Simulation summary

Compound, Space group, Case, Theory, Magnetic moment per atom [μB/atom]
PtCo2, #164, "(0001) biaxial strain, ε = +2%", r²SCAN, 1.39